Computed values

| Formula | System | Theory | Remark | Valence band maximum relative to the vacuum above (at 0.33 of the way from Γ to K) [eV] | Share of the valence band maximum on layer 1 from the bottom [%] | Share of the valence band maximum on layer 2 from the bottom [%] | Conduction band minimum relative to the vacuum above (at M) [eV] | Share of the conduction band minimum on layer 1 from the bottom [%] | Share of the conduction band minimum on layer 2 from the bottom [%] |
|---|---|---|---|---|---|---|---|---|---|
| monolayer PtS2 on a polar monolayer of α-In2Se3-type Ga2S3 | 1×1 on 1×1 cells, the polar layer strained to fit, the polar layer's dipole away from PtS2, which lies on its sixfold side | rev-vdW-DF2 with spin-orbit coupling | not checked against measurements | -6.304 | 13 | 87 | -5.273 | 95 | 5 |